DFT results

Task: estimate the r²SCAN+rVV10 with HSE06 band edges result for cubic NaCl(110) with a D019 Ti$_3$Al(0001) overlayer (remark: this method failed a lab check: a barrier's change between two metals on one substrate).
Answer: n-type SBH 0.885 eV and p-type SBH 5.80 eV

Q: What does r²SCAN+rVV10 give for orthorhombic CaTiO$_3$(100) on top of post-perovskite CaPtO$_3$(110)?
A: The W$_{sep}$ is 3.33 J/m2, the minimum distance across the interface d$_{min}$ is 1.99 angstrom and the interfacial dipole is 0.213 eV.

Task: estimate the r²SCAN+rVV10 result for hexagonal Sr(10$\bar{1}$1) on top of cubic NaCl(100).
Answer: minimum distance across the interface d$_{min}$ 3.07 angstrom and interfacial dipole 1.06 eV

Task: estimate the r2SCAN meta-GGA result for Sc$_5$Zr$_4$N$_{10}$ (C2/m).
Answer: shear elastic modulus 151 GPa and Young's modulus 367 GPa

Task: estimate the r²SCAN+rVV10 with HSE06 band edges result for orthorhombic MoO$_3$(100) with a rhombohedral Bi(0001) overlayer (remark: this method failed a lab check: a barrier's change between two metals on one substrate).
Answer: n-type SBH 0.291 eV and p-type SBH 2.91 eV

Task: estimate the r²SCAN+rVV10 with HSE06 band edges result for Pm-3m RuAl(110) on Fm-3m Na2Te(110) (remark: this method failed a lab check: a barrier's change between two metals on one substrate).
Answer: n-type SBH 0.598 eV and p-type SBH 2.12 eV

Q: What does r²SCAN+rVV10 give for Nb$_3$N$_2$ (P6$_3$22)?
A: The magnetization M is 0.00 μB/atom.

Task: estimate the r²SCAN+rVV10 with HSE06 band edges result for a rhombohedral ScBO$_3$(10$\bar{1}$4)/rhombohedral InBO$_3$(10$\bar{1}$4) junction.
Answer: valence band offset (ScBO$_3$ relative to InBO$_3$) -0.260 eV and conduction band offset (ScBO$_3$ relative to InBO$_3$) 1.30 eV

Task: estimate the r²SCAN+rVV10 with HSE06 band edges result for a hexagonal Al$_5$C$_3$N(0001)/hexagonal ZnO(0001)A junction.
Answer: valence band offset (Al$_5$C$_3$N relative to ZnO) 1.67 eV and conduction band offset (Al$_5$C$_3$N relative to ZnO) 1.45 eV

Task: estimate the r2SCAN meta-GGA result for Fe$_6$Si$_2$H (Fm$\bar{3}$m).
Answer: lattice mismatch strain with hexagonal BN(0001) for the best simple match that retains symmetry 2.5 %

Q: What does r²SCAN+rVV10 with HSE06 band edges give for cubic CaO(100) with a B1 LaBi(100) overlayer, coincidence cell 2 (remark: this method failed a lab check: a barrier's change between two metals on one substrate)?
A: The n-type SBH is 2.21 eV and the p-type SBH is 3.10 eV.

Task: estimate the r2SCAN meta-GGA result for a Pt$_3$Al gate electrode on SiO$_2$ (remark: a learned potential made the glass).
Answer: eWF 4.84 eV, work function Φ of the detached electrode 5.13 eV and ideal work of separation with unrelaxed surfaces 0.465 J/m2